Ta2Cu2Be15 in R-3m | DFT-r2SCAN | cell volume per atom 9 Å3/atom
Mn3Sb in P63/mmc | DFT-r2SCAN | magnetic moment 0.0 Bohr magnetons per atom